Within rev-vdW-DF2, atomic N on the Mo/Si-terminated tetragonal MoSi2(110) surface (nitrogen overlayer of 9.3 atoms/nm² (5 per cell), most loosely bound atom at its most stable binding site, others left adsorbed) (remark: the layer reconstructs the surface, and other reconstructions may be lower; metastable, as a structure with another adatom moved lies lower) is found to have a largest displacement of a host atom (in the cell, from all its N atoms together) of 1.26 Å and a strain energy of the host lattice (in the cell, from all its N atoms together) of 2.46 eV.
atomic hydrogen occupying a subsurface interstice of the stepped Rh(211) facet (9.9 H/nm² adlayer (7 per cell), weakest-bound atom placed in its most stable position at most 2.15 Å beneath the surface, all others adsorbed) was studied in rev-vdW-DF2, where its largest displacement of a host atom (in the cell, from all its H atoms together) equals 0.12 Å and its strain energy of the host lattice (in the cell, from all its H atoms together) equals 0.23 eV.
the transition state for diffusion of O into the Si/Ti-terminated C54-TiSi2(131) surface (axes a < b < c, 1.4 O atoms/nm², between its most stable site on the surface and that up to 2.15 Å deep) was studied in rev-vdW-DF2, where its largest displacement of a host atom equals 1.24 Å and its strain energy of the host lattice equals 1.06 eV.
subsurface interstitial C under the Si/Ti-terminated TiSi(210) surface (axes b < c < a, 1.0 C atoms/nm², most stable site up to 2.15 Å deep) was studied in rev-vdW-DF2 (remark: a host atom moved far off its site), where its largest displacement of a host atom equals 1.24 Å and its strain energy of the host lattice equals 1.57 eV.
Within rev-vdW-DF2, subsurface interstitial O under the Ir(111) surface (the most weakly bound atom of an adsorbed layer of 15.5 O atoms/nm² (9 per cell), with the others left on the surface, most stable site up to 2.15 Å deep) (remark: metastable, as a structure with a displaced host atom lies lower) is found to have a largest displacement of a host atom (in the cell, from all its O atoms together) of 0.50 Å and a strain energy of the host lattice (in the cell, from all its O atoms together) of 2.65 eV.
Within rev-vdW-DF2, F adsorbed on Al/Co-terminated CoAl(110) (fluorine overlayer of 10.3 atoms/nm² (7 per cell), most loosely bound atom at its most stable binding site, others left adsorbed) (remark: magnetic, but relaxed without spin; metastable, as a structure with another adatom moved lies lower) is found to have a largest displacement of a host atom (in the cell, from all its F atoms together) of 0.31 Å and a strain energy of the host lattice (in the cell, from all its F atoms together) of 0.66 eV.
subsurface interstitial S under the Si/Ti-terminated Ti5Si3(0001) surface (2.1 S atoms/nm², most stable site up to 2.15 Å deep) was studied in rev-vdW-DF2, where its largest displacement of a host atom equals 0.18 Å and its strain energy of the host lattice equals 0.35 eV.
subsurface interstitial F under the Al-terminated γ-TiAl(110) surface (indices of the four-atom cell, the most weakly bound atom of an adsorbed layer of 10.2 F atoms/nm² (7 per cell), with the others left on the surface, most stable site up to 2.15 Å deep) was studied in rev-vdW-DF2 (remark: metastable, as a structure with another adatom moved lies lower), where its largest displacement of a host atom (in the cell, from all its F atoms together) equals 0.82 Å and its strain energy of the host lattice (in the cell, from all its F atoms together) equals 3.30 eV.
Within rev-vdW-DF2, subsurface interstitial O under the stepped Ru(10-15) surface (the most weakly bound atom of an adsorbed layer of 14.8 O atoms/nm² (15 per cell), with the others left on the surface, most stable site up to 2.15 Å deep) is found to have a largest displacement of a host atom (in the cell, from all its O atoms together) of 1.14 Å and a strain energy of the host lattice (in the cell, from all its O atoms together) of 4.27 eV.
atomic S on the Al-terminated Al3Ta(110) surface (1.4 S atoms/nm², most stable site) was studied in rev-vdW-DF2, where its largest displacement of a host atom equals 0.19 Å and its strain energy of the host lattice equals 0.25 eV.
Within rev-vdW-DF2, atomic nitrogen on W(100) (nitrogen coverage of 1.2 nm⁻², most stable position) is found to have a largest displacement of a host atom of 0.40 Å and a strain energy of the host lattice of 0.63 eV.
Within rev-vdW-DF2, subsurface phosphorus occupying an interstitial position in Si-terminated PtSi(011) (b<a<c axes, P at 1.3 atoms per nm², lowest-energy site in the 2.37–4.73 Å depth range) (remark: metastable, as a structure with a displaced host atom lies lower) is found to have a largest displacement of a host atom of 0.95 Å and a strain energy of the host lattice of 3.25 eV.